Simulation summary

With DFT-PBEsol, we obtain for Sb substituting for Cd in CdZn3S4 in P-43m (1 in 4) a largest on-site spin moment of 0.181 μB. With r2SCAN+D3(BJ), we obtain for a sheet of MoVO₅ in No. 85 (1-layer) a largest on-site spin moment of 0.629 μB. With rev-vdW-DF2, we obtain for a sheet of GaCrS₂Br₂ in No. 25 (2 ML) a largest on-site spin moment of 2.840 μB. Calculations on V_{As}[0] (site 4 of 5) in AlGa₄As₅ in No. 160 (supercell of 40 atoms) with r2SCAN+D3(BJ) yield a largest on-site spin moment of 0.074 μB. With HSEsol, we obtain for TiVO4 in Pnc2 a largest on-site spin moment of 0.994 μB. With WC, we obtain for CrAsBr in No. 160 a largest on-site spin moment of 2.322 μB. Calculations on MnLi₂F₄ in No. 65 with DFT-PBE yield a largest on-site spin moment of 4.919 μB. With DFT-HSE06, we obtain for MgVF5 in C2/c a largest on-site spin moment of 1.513 μB. With LAK, we obtain for Sr_{K} in PdK₂Cl₄ in No. 123 (+0.75% (001) epitaxial strain, dopant fraction 1/8) a largest on-site spin moment of 0.182 μB. Calculations on Sb_{Ge} in Zn₂Mg₂SiGeS₈ in No. 12 (substituted fraction x = 1/4) with DFT-HSE06 yield a largest on-site spin moment of 0.095 μB. With r2SCAN+rVV10, we obtain for Cd_{Al} (site 2 of 2) in GaAl₅N₆ in No. 157 (20% Cd-doped) a largest on-site spin moment of 0.184 μB. With DFT-PBE, we obtain for the (010) TiTaO₄ surface in No. 65 (film 6.8 angstroms in thickness) a largest on-site spin moment of 0.554 μB.